Task: estimate the B2GP-PLYP-D3(BJ)//ωB97X-D3(BJ) result for the OH⁻ + SnF fragmentation channel in DEA to gaseous SnF(OH) (remark: not checked against measurements).
Answer: thermochemical threshold at 0 K 2.39 eV

Q: What does HSE06 give for the V_C–Hᵢ complex in beta-SiC (3C polytype, charge 0, spin 1/2, about C2v symmetry, nucleus: C with 4 Si at 1.89 Å, 1.89 Å from the atom with the most spin, mean of 2 alike)?
A: The smallest-magnitude principal value of the ¹³C hyperfine tensor is 21.7 MHz, the middle principal component of the carbon-13 HFC tensor (ordered by magnitude) is 22.0 MHz, the A(¹³C) principal value (largest in magnitude) is 35.7 MHz and the core polarisation term of the ¹³C isotropic HFCC is -4.21 MHz.

Q: What does transition-state theory on ωB97M-V//r²SCAN+rVV10 give for the reaction Ru(EtCp)* + H2 → RuH(EtCp)* + H* (with that H on an atom that held the fragment) on amorphous Al2O3 with 7.2 OH per nm², carrying the product of O-H* + Ru(EtCp)2 → O-Ru(EtCp)* + EtCpH (1.11 nm² cell, gas at 10 Pa) (remark: not checked against measurements; one patch of a glass that a learned potential made; the slab has a lower form)?
A: The log10 kr (reverse reaction, kr in s⁻¹) at 250 °C is 6.8.

Q: What does r2SCAN give for an O atom (neighbours Ga at 1.85 Å (which has 4 O), Zn at 1.90 Å (4 O), In at 2.22 Å (4 O), In at 2.32 Å (6 O); 3.49 Å from the defect) at an O vacancy holding one H (charge +1; as H on metal; the missing O was bonded to 1 In and 2 Ga; nearest metals In at 1.9 Å, Ga at 2.4 Å, Ga at 2.7 Å, Zn at 3.2 Å and Zn at 3.3 Å) in amorphous In-Ga-Zn-O (In:Ga:Zn = 2:1:1) (remark: such values missed their lab check; a learned potential made the glass; the sign means little, as η is near 1)?
A: The ¹⁷O quadrupolar coupling constant C_Q is 0.62 MHz and the asymmetry parameter of the nuclear quadrupole interaction is 0.77.

Task: estimate the HISS result for interstitial F in non-crystalline In₂O₃ (site of a twofold-coordinated fluoride anion at charge -1, F–In distances of 2.11 and 2.28 Å, Fermi energy at the conduction band edge, with respect to ½F₂) (remark: a learned potential made the glass; not checked against measurements; one site in one model).
Answer: defect formation energy E^f[X^q] for q = -1 -2.95 eV

Q: What does LAK with a full core hole on r²SCAN geometries give for an O atom (neighbours Zn at 1.94 Å (which has 4 O), In at 2.13 Å (6 O), In at 2.14 Å (6 O), Zn at 2.18 Å (5 O)) in amorphous In-Zn-O with In:Zn = 1:1 (quenched, defect-free, sample ID 2, 1 eV broadening applied, energy calibrant: measured ZnO peak) (remark: such values missed their lab check; a learned potential made the glass)?
A: The O K-edge absorption threshold (taken at a cross-section of 0.25 Mb) is 531.38 eV, the O K-edge XAS intensity-weighted average energy (IWAE, 528–548 eV) is 538.21 eV, the O K-edge XANES peak energy (peak 1 of 2) is 533.0 eV and the energy position of oxygen K-edge XANES peak 2 of 2 is 538.2 eV.

Q: What does r²SCAN+rVV10 give for an uncharged 180° domain wall in an SnS-type monolayer of SnS (at +2% strain along the armchair axis with the other axis held, started between two rows, two walls per 6 cells) (remark: not checked against measurements; the wall may be at a saddle, and functionals differ widely)?
A: The DW energy EDW (negative if the striped state is preferred) is 68.99 meV/Å and the maximum polar displacement between domain walls normalized to the single-domain value is 1.01.

Q: What does rev-vdW-DF2 give for O₂/RuAl(110), clean surface (coverage 1.00 per nm², reacted: split into 2 × O (on Al and Ru), 1 O-O bond opened) (remark: the same calculation in r2SCAN+rVV10 missed its lab check; other products may be lower)?
A: The energy of reactive adsorption from the gas phase, negative for exothermic adsorption is -6.30 eV.

Q: What does TASK on r²SCAN geometries give for Sn-doped Ge (Fd-3m, 2.0×10²⁰ cm⁻³, 0.463 at.% substitutional Sn) (neutral dopants on a regular lattice, r2SCAN cell of the dopant-free crystal, SOC off, L valley used for the CBM) (remark: not checked against measurements)?
A: The number of free charge carriers in the host bands per impurity atom is 0.00.

Task: estimate the r²SCAN+rVV10//rev-vdW-DF2 result for the reaction CCN* → CN* + C* on Si-terminated CoSi2(111) (remark: not checked against measurements; the surface itself rearranges).
Answer: ΔE of reaction with adsorbates at infinite separation 0.67 eV

Task: estimate the LDA result for a brookite (TiO₂)_16 cell with 1 O missing and 2 Y occupying Ti positions (most stable configuration found, fully relaxed cell) (remark: the same calculation in r2SCAN+rVV10 missed its lab check; the rutile cell is partly reconstructed; the rutile cell can't hold a distortion that may lower it; the brookite cell is partly reconstructed; these methods wrongly put other TiO2 phases below rutile; the brookite cell's phonons weren't tested).
Answer: total energy with respect to the rutile phase -34.3 meV per formula unit

Q: What does RPBE on rescaled r²SCAN geometries give for interstitial N paired with interstitial O in Cu (Fm3̄m) (pair at 2.67 Å in a cell of 108 lattice sites, bridged by 2 host atoms, 6 Cu in the first shell of N, 6 in that of O) (remark: not checked against measurements)?
A: The E_bind (> 0 attractive, < 0 repulsive) is 0.023 eV.

Q: What does rev-vdW-DF2 give for CC(O)O adsorbed on Ir(211) (remark: this method missed its lab check)?
A: The formation energy (gas-phase references: CH₄, H₂O, H₂) is 2.66 eV.

Task: estimate the rev-vdW-DF2 result for atomic Al adsorbed on Al/Rh-terminated RhAl(110).
Answer: total net Bader charge summed over the adsorbate atoms 1.00 e, ΔΦ (after minus before adsorption) at one adsorbate per 1.01 nm² -0.41 eV and largest harmonic frequency of the adsorbed species 295 cm^-1

Task: estimate the r²SCAN ΔSCF on r²SCAN+rVV10 geometries result for a C atom (in C3H9Si; bonded to 3 H and Si; one of 3 alike) of the adsorbed product of the step O-H* + SiMe3(NMe2) → O-SiMe3* + HNMe2 on hydroxylated m-HfO₂(1̄11) with terminal and bridging OH coverages of 2.3 and 2.3 nm⁻² (adsorption density 0.76 nm⁻²) (remark: its lab check passed, but had no case like this; the product may have lower forms).
Answer: C 1s binding energy (referenced to the vacuum level of the adsorbate-free surface, calibrated to one measured line) 289.30 eV

Q: What does rev-vdW-DF2 give for Al_6 cluster supported on a WS₂ monolayer (lowest-energy structure found, unreacted with the surface) (remark: the same calculation in r2SCAN+rVV10 missed its lab check; a larger cell may hold a lower, longer shape)?
A: The binding energy per atom relative to isolated adatoms (positive = bound) is 0.98 eV, the reaction energy for cluster(N) → cluster(N−1) + isolated adatom, all adsorbed is 1.75 eV, the formation energy per atom relative to the bulk metal is 1.19 eV, the average binding energy per atom of the supported cluster, free-atom reference (positive = bound) is 2.16 eV, the energy to split into supported clusters of 4 and 2 atoms is 2.17 eV and the energy to split into supported clusters of 3 and 3 atoms is 2.82 eV.

Q: What does r²SCAN+rVV10 give for the short-circuited Re/wz-AlN/Re heterostructure with all layers (0001)-oriented (8 cation planes thick, hcp Re strained to fit the film, abrupt single-domain model, at the interface that the polarization points toward) (remark: not checked against measurements)?
A: The areal density of Al(film)–Re(electrode) contacts is 24.0 per nm², the length of the shortest contact between aluminum in the film and rhenium in the electrode is 2.73 Å and the average contact length d_avg from aluminum in the film to rhenium in the electrode is 2.91 Å.

Q: What does scalar-relativistic MP2 give for the isolated neutral Cr–Hf diatomic system (lowest-lying state found, central collision (b = 0), energy in the centre-of-mass frame) (remark: not checked against measurements; lacks spin-orbit coupling, which matters here; less sure, as one determinant describes the pair poorly; far from CCSD(T), as second order isn't enough)?
A: The minimum approach distance at an energy of 1 eV is 1.520 Å and the minimum approach distance at an energy of 3 eV is 1.483 Å.

Q: What does ωB97M-V/SMD//B3LYP-D4 with 12 explicit outer waters give for aqueous [Cu(CO3)(H2O)4] (octahedral, doublet, ligand bound by 2 O; ligand, in any protonation state: carbonate)?
A: The Σq_IAO(outer H2O) is 0.05 e.

Q: What does LDA give for monoclinic (P21/c) ZrO₂ with Ga on 3.12% of cation sites and F on 1.56% of anion sites (relaxed lattice parameters and positions (zero stress), one Zr₃₁GaO₆₃F SQS, no configurational averaging) (remark: not checked against measurements)?
A: The average ion-clamped dielectric constant ε∞ is 5.24.

Task: estimate the ωB97M-V/C-PCM//B3LYP-D4 result for the Si–N bond-breaking step in wet etching of silicon nitride by aqueous F⁻ (Si(OH)-NH at one corner of a Si₄(NH)₆ cage cluster, H at the others) (with 3 extra explicit water molecules and 1 M etchant, via an associative route other than the lowest route identified) (remark: this method missed its lab check; ωB97M-V's Si-N barriers are far below those from measured etch rates).
Answer: Gibbs energy of activation at 25 °C taken as the largest increase from the reactants or any preceding minimum 56.1 kJ/mol

Q: What does r2SCAN give for a Ga atom (bonded to 5 O at 1.87 to 2.12 Å) in amorphous Ga₂O₃ (a-Ga₂O₃) (defect-free, melt-quenched sample 2) (remark: such values missed their lab check; a learned potential made the glass)?
A: The quadrupole interaction constant C_Q of the ⁷¹Ga nucleus is -18.2 MHz and the asymmetry parameter of the nuclear quadrupole interaction is 0.53.

Q: What does r²SCAN-D4//ωB97X-D3(BJ) give for dissociative electron attachment to gas-phase SCl₂ yielding SCl⁻ + Cl (remark: not checked against measurements)?
A: The thermochemical threshold at 0 K is 0.25 eV.

Task: estimate the PBE0-D3(BJ)//ωB97X-D3(BJ) result for gaseous SnCl2(NMe3) (name: dichloro(trimethylamine)tin) (remark: not checked against measurements).
Answer: vertical ionization energy 8.65 eV, adiabatic ionization energy 8.24 eV, EA_ad (anion is a loosely bound fragment complex) 0.70 eV and anion VDE (anion is a weakly bound complex of fragments) 1.90 eV

Q: What does RPBE give for O segregated to the coincidence interface between Mo(110) and TiN(001) (1 solute per 0.84 nm², 12:10 surface unit cell match, twist angle 26.2°, TiN strain -1.9% and -4.1%) (remark: not checked against measurements; an idealized interface, with no sites tried inside the TiN)?
A: The minimum segregation energy over all sites, relative to an interstitial site in bulk Mo (negative if bound) is -2.51 eV.

Task: estimate the ωB97M-V/SMD//B3LYP-D4 with 12 explicit outer waters and a learned potential's vibrations result for the aqueous conversion of [CeF(OH)(H2O)6]⁺ (dodecahedral, doublet) to [CeF(OH)(H2O)5]⁺ (capped trigonal prismatic, doublet) (atom balance closed with H2O(liq)) (remark: not checked against measurements; unsure by about 10 kJ/mol).
Answer: standard Gibbs energy change at 25 °C 9.0 kJ/mol

Task: estimate the PBEsol ΔSCF on HSE06 geometries result for the mean line of the regular Si atoms inside the Si in a stack of nitrided SiO₂/Si(001) (remark: one small model of the interface).
Answer: Si 2p BE (vs. Si VBM, calibrated to one measured line) 99.60 eV

Task: estimate the r²SCAN-D4/SMD//B3LYP-D4 result for the aqueous cleavage of the Ga-O bond of Ga(OH)2(H2O)-OIn(OH)2(H2O) (a cluster model of an oxide of In, Ga, Zn or Sn, such as IGZO or ITO) by F⁻ (plus 3 explicit H2O, etchant conc. 1 M, route beginning with attachment of the incoming group to the metal) (remark: this method missed its lab check; the change with temperature is unreliable; the metal has fewer neighbors than in many solids, so may react far more easily than its film; the metal may hold too few waters; ωB97M-V's barriers on metals are below measured ones; forms with a further bridge, which can be much lower, were left out).
Answer: log10(k_Eyring/s⁻¹) per bond at 80 °C with 1 mol/L etchant 9.0

Task: estimate the TASK result for Ta₃AlC₂ (P6₃/mmc) (remark: not checked against measurements).
Answer: ρλ along the a axis at constant λ 74.8 ×10⁻¹⁶ Ω m², resistivity–mean free path product for transport along c, constant-λ approximation 97.5 ×10⁻¹⁶ Ω m² and orientation-averaged ρ₀λ figure of merit in the constant-mean-free-path approximation 81.1 ×10⁻¹⁶ Ω m²

Task: estimate the r²SCAN+rVV10//rev-vdW-DF2 result for CO2 adsorbed on Al/Ir-terminated IrAl(110) (remark: the same calculation in rev-vdW-DF2 missed its lab check on binding energies).
Answer: ΔG of adsorption at 200 °C and a pressure of 10 Pa, harmonic adsorbate model 0.54 eV, ΔG of adsorption at 300 °C and a pressure of 10 Pa, harmonic adsorbate model 0.80 eV and ΔG of adsorption at 400 °C and a pressure of 10 Pa, harmonic adsorbate model 1.05 eV

Q: What does harmonic transition-state theory on RPBE//rev-vdW-DF2 give for HF_ads → F_ads + H_ads on NiSi(111), Ni/Si-terminated?
A: The log10 of the forward rate constant in s⁻¹ at 200 °C is 8.5, the log10 of the forward rate constant in s⁻¹ at 300 °C is 8.9, the log10 of the forward rate constant in s⁻¹ at 400 °C is 9.2, the log10 of the reverse rate constant in s⁻¹ at 300 °C, per site at unit coverages is -7.4 and the log10 of the reactive sticking coefficient at 300 °C is -4.6.

Task: estimate the a collision-limit estimate on r²SCAN-D4//PBE0-D3(BJ) result for the gas-phase reaction ZnH(OMe) → Zn(OMe) + H (remark: not checked against measurements).
Answer: log10(k∞,max/s⁻¹) at 200 °C -19.9, log10(k∞,max/s⁻¹) at 300 °C -13.5 and log10(k∞,max/s⁻¹) at 400 °C -9.0